First-principles data

At the DFT-r2SCAN level, a Sn_Al center in cubic AlRh (Pm3̄m, cubic) (rich limits set by the pure elements or spontaneous vacancies, ignoring other compounds) (remark: not checked against measurements) shows a dissolution energy of Sn from bulk Sn (Rh-rich) of 0.22 eV and a dissolution energy of Sn from bulk Sn (Al-rich) of 2.01 eV.

According to DFT-r2SCAN, a Wᵢ center in hexagonal Pd₂Si (P6̄2m, hexagonal) (remark: not checked against measurements; a lower, disordered structure isn't counted; it pushes an atom of Pd off its site) has an E_sol(W) vs. bulk W of 2.74 eV.

According to DFT-r2SCAN, an extra Fe atom in organosilicate glass (SiCOH) with one methyl group to each Si (charge 0, mean over cells' lowest sites) (remark: not checked against measurements; the glass is a bond-switching model) has a solution energy with bulk iron as the reference state of 3.28 eV and a solution energy relative to a free Fe atom of -1.34 eV.

According to RPBE on r2SCAN geometries, an extra In atom in amorphous Ti47N33O20 (relaxed from the largest voids, mean over sites) (remark: not checked against measurements; a learned potential made the glass; the glass settled further at some sites) has a solution energy with bulk indium as the reference state of 1.88 eV.

According to r2SCAN on r2SCAN+rVV10 geometries, one Kr atom in Ta₂O₅ (amorphous) (at one cell's lowest site, centred 2.34 Å from the nearest atom of the undisturbed glass, closest contact Kr to O 2.70 Å) (remark: not checked against measurements; a learned potential made the glass) has a solution energy (relative to the free gas, negative if bound) of 1.53 eV.

According to RPBE on r2SCAN geometries, a Pd_Os center in hexagonal Os (P6₃/mmc, hexagonal) (remark: not checked against measurements) has an E_sol(Pd) vs. bulk Pd of 0.98 eV.

According to optB86b-vdW on r2SCAN geometries, a Ga_Mo center in orthorhombic MoN (Pnma, orthorhombic) (remark: not checked against measurements; the perfect host can distort, which makes this less sure) has a dissolution energy of Ga with elemental bulk Ga and Mo as reference states of 2.08 eV.

At the DFT-r2SCAN level, a W_Si center in orthorhombic IrSi (Pnma, orthorhombic) (rich limits set by the pure elements or spontaneous vacancies, ignoring other compounds) (remark: not checked against measurements) shows a dissolution energy of W from bulk W (Ir-rich) of 1.04 eV and a dissolution energy of W from bulk W (Si-rich) of 2.51 eV.

At the DD-PBE0 on r2SCAN geometries level, a-SiOₓ, x = 1.5, with a single W interstitial (charge +1, Fermi level at mid-gap, mean over cells' lowest sites) (remark: not checked against measurements; the glass is a bond-switching model) shows a solution energy relative to a free W atom of -1.90 eV.

According to HSE06 on r2SCAN geometries, an Co atom dissolved interstitially in amorphous In₂O₃ (charge +3, Fermi level at mid-gap, mean over cells' lowest sites) (remark: not checked against measurements; a learned potential made the glass) has a solution energy relative to a free Co atom of -7.09 eV.

According to PBEsol on r2SCAN geometries, an Os_Si center in orthorhombic Ni₂Si (Pnma, orthorhombic) (remark: not checked against measurements) has a dissolution energy of Os with elemental bulk Os and Si as reference states of 3.72 eV.

At the optB86b-vdW on r2SCAN geometries level, an Y_Mo center in tetragonal MoSi₂ (I4/mmm, tetragonal) (rich limits set by the pure elements or spontaneous vacancies, ignoring other compounds) (remark: not checked against measurements; may not be converged with the cell's size) shows a dissolution energy of Y from bulk Y (Mo-rich) of 3.13 eV and a dissolution energy of Y from bulk Y (Si-rich) of 1.76 eV.

According to rev-vdW-DF2 on r2SCAN+rVV10 geometries, one HF molecule in GeS₂ (amorphous) (at one cell's lowest site, centred 3.04 Å from the nearest atom of the undisturbed glass, closest contacts H to S 2.14 Å and H to Ge 3.05 Å) (remark: not checked against measurements; a learned potential made the glass) has a solution energy (relative to the free gas, negative if bound) of -0.41 eV.

At the HSE06 on r2SCAN geometries level, an extra Ti atom in organosilicate glass (SiCOH) with CH2 as a quarter of its bridges (charge +2, Fermi level at mid-gap, mean over cells' lowest sites) (remark: not checked against measurements; the glass is a bond-switching model) shows a solution energy relative to a free Ti atom of -2.28 eV.

According to DFT-r2SCAN, an Rh atom dissolved interstitially in amorphous Si₄O₅N₂ (charge +1, Fermi level at mid-gap, mean over cells' lowest sites) (remark: not checked against measurements; a learned potential made the glass) has a solution energy with bulk rhodium as the reference state of 2.85 eV and a solution energy relative to a free Rh atom of -2.55 eV.

According to RPBE on rescaled r2SCAN geometries, one Ar atom captured by the Si monovacancy in cubic Mo₃Si (Pm3̄n, cubic) (Ar next to 12 Mo, including the vacancy's formation, Ar taken from Ar gas, removed Si referred to the pure element) (remark: not checked against measurements) has a dissolution energy neglecting zero-point vibrations of 10.69 eV and an impurity solution energy after r2SCAN zero-point correction of 10.71 eV.